Computed values

Crystal	System	Functional	Remark	rms width of the whole ESR spectrum from In, Ga and H hyperfine coupling [mT]	Second-moment width √M2 of the full In, Ga and H ESR hyperfine envelope omitting the nucleus with the largest share of M2 [mT]	Spin participation ratio (as a fraction of a cell of about 170 atoms)
amorphous InGaZnO4	O vacancy (charge +1; the missing O was bonded to 1 In, 1 Ga and 2 Zn; nearest metals Ga at 1.9 Å, Zn at 2.2 Å, Zn at 2.3 Å, In at 2.4 Å and Zn at 3.3 Å)	r2SCAN	not checked against measurements; a learned potential made the glass; it may ionize in a larger cell; this form is never the stable one in HSE06	69.6	29.2	0.049